DFT results

When the (100) surface of TiIrO4 (space group Cmmm) (9.6 Å film) is calculated with rev-vdW-DF2+U (remark: doubtful: it includes the strain energy of another functional's geometry), the surface energy is 1.74 J/m².

We ran DFT-PBEsol on TeSe5 (space group P1) and found that its ΔEf is 0.00 eV atom⁻¹.

We ran MACE-MPA-0 (machine-learned potential) on SnCuAg2 (space group Pmn2_1) and found that its G_VRH is 17.67 GPa, its Young's modulus (Voigt–Reuss–Hill average) is 49.12 GPa, its polycrystalline Poisson's ratio ν (Hill average) is 0.390, its longitudinal sound speed in the polycrystalline material is 3.244 km s⁻¹, its polycrystalline transverse sound velocity is 1.379 km s⁻¹ and its ΘD (elastic) is 177.8 K.

We ran DFT (r2SCAN) on B3 AlP and found that its atomic volume is 20.6 Å³ per atom.

When ZrAl3-type Pd3Tl (space group I4/mmm) is calculated with DFT-PBE (remark: doubtful), the near-Fermi-level density of states (DOS, window half-width ≈ 0.4 eV) is 0.450 states/eV per atom.

When GaIn3Sb2P2 (space group Amm2) is calculated with WC (remark: doubtful: it includes the strain energy of another functional's geometry), the ΔEf is -0.10 eV atom⁻¹.

We ran DFT-PBEsol on Al2NP (space group R3m) and found that its computed largest eigenvalue gap in the neighborhood of the Fermi level is 0.306 eV and its computed E_LUMO − E_HOMO is 0.000 eV.

When AlGaNP (space group Pmc2_1) is calculated with PET-OMAD-S (machine-learned potential), the bulk modulus B0 is 120 GPa.

When a (111)-oriented L12 InNi3 surface (4.3 Å thick film) is calculated with RPBE, the total magnetic moment per atom is 0.32 Bohr magnetons per atom.

When a neutral Ga vacancy in wurtzite GaP (space group P63mc) (36-atom cell, Ga-rich) is calculated with DFT-PBEsol, the defect formation energy is 4.20 eV.

We ran DFT-PBE on rutile WO2 and found that its near-Fermi-level density of states (DOS, window half-width ≈ 0.2 eV) is 0.265 states/eV per atom.

When a neutral Cl interstitial in rorisite (CaFCl) (space group P4/nmm) (48-atom cell) is calculated with r2SCAN+D4, the total magnetic moment per cell is 1 μB and the largest local spin magnetic moment μ_spin is 0.368 μB.

We ran GFN1-xTB (tight binding) on neutral antisite Ge on the Si sublattice (GeSi) (site 1 of 3) in GeSi7 (space group R3) (periodic cell with 32 atoms) and found that its near-Fermi-level density of states (DOS, window half-width ≈ 0.4 eV) is 0.217 states/eV per atom.

We ran DFT-PBEsol on the (110) surface of sellaite (MgF2) (6.5 Å thick film) and found that its surface energy is 0.63 J/m².

We ran PW91 on NiPtGe2 (space group Pmc2_1) and found that its near-Fermi-level density of states (DOS, window half-width ≈ 0.2 eV) is 0.278 states/eV per atom.

When a (11-20)-oriented K5Cl4Br surface (space group R-3m) (4.6 Å thick film) is calculated with DFT-PBE, the VBM depth below vacuum is 5.82 eV.

We ran DFT (r2SCAN) on a neutral Sb vacancy in Al4SbAs3 (space group P-43m) (32-atom cell, from the pure elements) (remark: doubtful: it includes the strain energy of another functional's geometry) and found that its defect formation energy is 4.22 eV.

We ran hybrid DFT (HSE06) on a (010)-oriented ScYLa2O6 surface (space group Cm) (5.6 Å thick film) and found that its computed minimum direct band gap is 3.549 eV.

We ran DFT-PBE on a neutral O self-interstitial (O_i) in TiSc2SiO7 (space group Cm) (periodic cell with 33 atoms) and found that its maximum host-atom displacement is 0.887 Å.

We ran PBE+D3(BJ) on a free-standing 2D crystal of MoNbS4 (space group Cm) (thickness of 2 layers) and found that its cleaving energy is 0.59 J/m².

We ran DFT-PBE on Al4Ni3Co (space group Fmmm) and found that its length of lattice vector a is 5.747 Å, its b is 8.169 Å and its lattice parameter c is 16.36 Å.

When Sn4Co3Au (space group P2/m) is calculated with DFT-PBE, the near-Fermi-level density of states (DOS, window half-width ≈ 0.4 eV) is 0.737 states/eV per atom.

When a (10-10)-oriented AlGa5N6 surface (space group P31m) (14.3 Å thick film) is calculated with MACE-MPA-0 (machine-learned potential), the surface energy is 1.58 J/m².

When a substitutional P impurity at the Se site (PSe) in PdTeSe (space group P3m1) (1 out of 9) is calculated with DFT (LDA), the length of lattice vector a is 3.868 Å, the lattice parameter c is 4.800 Å, the mean distance between the dopant and its 3 nearest neighbours is 2.453 Å and the relative change in mean atomic volume is -1.173 %.

We ran HSE06@PBE on ZnHgCdTe3 (space group Imm2) and found that its computed minimum direct band gap is 0.845 eV.

We ran DFT-PBE on a (100)-oriented InScO3 surface (space group C2/m) (17.3 Å thick film) and found that its VBM depth below vacuum is 6.67 eV.

When K6Cl5Br (space group C2/m) is calculated with PET-OMat-S (machine-learned potential), the G_VRH is 8.85 GPa and the Young's modulus (Voigt–Reuss–Hill average) is 22.30 GPa.

Experiment gives GaAs (F-43m) an ionisation energy of 5.4 eV (clean surface prepared in UHV, approximate). When the (10-10) surface of wurtzite GaAs (space group P63mc) (13.7 Å film) is calculated with HSE06@PBE, the VBM depth below vacuum is 5.18 eV.

We ran DFT (LDA) on a (11-20)-oriented Al3Ga2As5 surface (space group R3m) (6.1 Å thick film) and found that its VBM depth below vacuum is 5.29 eV.

When W2MoSi6 (space group C222) is calculated with PET-OMAD-S (machine-learned potential), the ΔEf is -0.45 eV atom⁻¹.

When a substitutional Sn impurity at the Bi site (SnBi) in BiNaTe2 (space group R-3m) (1 out of 7) is calculated with PBE+D3(BJ) (remark: doubtful: it includes the strain energy of another functional's geometry), the substitution energy is 0.30 eV.

We ran DFT (LDA) on a substitutional S impurity at the N site (SN) (next to 6 Hf) in NbHf3N4 (space group Pm-3m) (1 out of 16) and found that its near-Fermi-level density of states (DOS, window half-width ≈ 0.4 eV) is 0.383 states/eV per atom.